We ran r²SCAN+rVV10 on cubic Al3InSb4(100) (space group P-43m) (Al (out of InAl) termination above 2 Sb, from the bulk band edges) and found that its electron affinity χ is 4.2 eV.

When Mg vacancy in SrMg2Sb2 (space group P-3m1) (in the growth that favours it most) is calculated with r²SCAN+rVV10 with HSE06 band edges, the energy of defect formation with the Fermi level at the gap centre is 1.10 eV.